monoclinic Al2Ga3N3As2 (space group #5); r2SCAN; mixing energy relative to Ga5N3As2 and Al5N3As2 in the C2 structure: 20.58 meV/atom